Computed values

compound, case, method, lowest Ga–O(L) Wiberg bond order, maximum Wiberg bond index between Ga and ligand O, Wiberg bond order between Ga and coordinated water
aqueous [Ga(NO3)3(H2O)3], "octahedral, singlet, ligand bound by 3 O; ligand, in any protonation state: nitrate", ωB97M-V/SMD//B3LYP-D4 with no outer waters, 0.41, 0.43, 0.40